Calculated properties

compound & symmetry & method & remark & mixing energy relative to Ba$_{2}$ScSnO$_{6}$ and Ba$_{2}$ScTaO$_{6}$ in the P4/mmm structure [meV/atom] \\
\hline
Ba$_{4}$Sc$_{2}$TaSnO$_{12}$ & No. 139 & vdW-DF3-opt1 & doubtful: it includes the strain energy of another functional's geometry & -17.84 \\